With rev-vdW-DF2, we obtain for atomic chlorine on the Ni-terminated (100) surface of δ-Ni2Si (lattice axes b < a < c), precovered with 9.6 O atoms per nm² (surface cell area 1.05 nm²) (remark: the surface itself rearranges; the layer rearranges into a lower form than its reference; may include a further rebuilding of the surface) a shortest bond from adsorbate Cl to surface Ni of 2.15 Å.
With rev-vdW-DF2, we obtain for SiHCl3 adsorbed on Ni/Si-terminated NiSi(111) precovered with 7.8 Ni per nm² (1.16 nm² cell) (remark: an adsorbed state may be short-lived; it may split as it lands) a shortest bond from adsorbate Cl to surface Ni of 2.37 Å, a shortest bond from adsorbate Si to surface Ni of 2.14 Å, a shortest bond from adsorbate H to surface Ni of 1.56 Å, a longest Cl-Si bond length within the adsorbate of 2.21 Å and a Si-H bond length within the adsorbate of 1.81 Å.